Relaxed structures from a DFT study of a free-standing (0001) film of 2 cation layers cut from wurtzite (P63mc) GaN; 2×2 cell, with 3 × (OH⁻ added on the positive face and H⁺ added on the negative face) per 35 Å² cell

They can include metastable forms, forms that only their symmetry keeps from distorting, and reference structures, such as a clean host or a free molecule. Many lattices were held, and may come from another functional. Learned potentials proposed many of the starting structures, and made any amorphous part.

A film (8 Ga, 6 H, 8 N and 3 O atoms), relaxed in r2SCAN+rVV10:
25
Lattice="6.3693 0 0 3.1847 5.516 0 0 0 20.6" pbc="T T F"
H 6.527 2.027 6.977
H 8.015 4.562 7.029
H 3.033 2.067 7.056
N 6.407 1.987 7.988
N 7.944 4.683 8.04
N 3.131 1.965 8.067
N 4.702 4.692 8.096
Ga 4.792 1.055 8.497
Ga 1.563 0.949 8.702
Ga 6.275 3.84 8.657
Ga 3.192 3.809 8.775
N 4.858 1.09 10.376
N 6.354 3.835 10.611
N 1.587 1.017 10.676
N 3.09 3.743 10.795
Ga 3.252 1.812 11.232
Ga 6.383 2.001 11.228
Ga 7.866 4.849 11.216
Ga 4.732 4.686 11.344
O 3.831 0.482 12.658
O 6.036 1.923 13.03
H 4.615 0.944 13.076
O 4.643 4.382 13.143
H 5.655 2.783 13.306
H 5.187 5.018 13.623

A film (8 Ga, 6 H, 8 N and 3 O atoms), relaxed in r2SCAN+rVV10:
25
Lattice="6.3693 0 0 3.1847 5.516 0 0 0 20.6" pbc="T T F"
H 8.036 4.486 7.001
H 6.586 1.735 7.127
H 2.915 1.769 7.18
N 7.953 4.542 8.015
N 6.394 1.812 8.126
N 3.095 1.788 8.184
N 4.709 4.601 8.26
Ga 4.757 0.877 8.598
Ga 6.296 3.705 8.613
Ga 3.182 3.655 8.774
Ga 1.547 0.822 8.987
N 4.809 0.885 10.467
O 6.541 3.677 10.502
O 2.962 3.53 10.648
N 1.504 0.975 10.962
Ga 6.216 1.959 11.252
Ga 7.965 4.726 11.445
Ga 3.337 1.675 11.51
Ga 4.83 4.724 11.991
N 4.863 2.744 12.473
O 6.513 5.418 12.589
N 3.026 4.935 12.934
H 5.989 0.257 13.471
H 4.966 2.651 13.483
H 2.922 4.171 13.599
